compound; space group; system; theory; remark; result
orthorhombic Ca₂AgAu; Amm2; -; r2SCAN meta-GGA; -; electron-phonon resistivity at 300 K 14 uOhm cm
tetragonal BaCuGe₃; I4mm; -; rev-vdW-DF2; without LO-TO splitting; highest optical phonon frequency at Γ 188 1/cm
triclinic Zn₆S₂Te₃Se; P1; -; DFT (PBEsol); -; E_f -0.6 eV per atom
ZrSeS4; P2/m; -; HSE06+D3(BJ); -; bulk modulus K 44 GPa
tetragonal ordered Sn₀.₃Si₀.₇; I4̄m2; -; vdW-DF-cx; -; calculated electronic band gap 0.0 eV
CuCdScS3; Cm; -; DFT (PBEsol); -; θ_D^el 220.2 K
tetragonal VAu₄; I4/mmm; under biaxial strain of -1.5% in the (001) plane; HSE03; -; V/N 17 Å3/atom
tetragonal Hf₃Sc₃Ru₄Ga₂; I4/mmm; -; r2SCAN meta-GGA; -; V/N 17 Å3/atom